Calculated properties

Compound	Symmetry	Method	Remark	Highest phonon wavenumber at q = 0 (without LO–TO splitting) [cm^-1]
InCuAl2O4	P-6m2	PET-OMAD-S (machine-learned potential)	without LO-TO splitting	767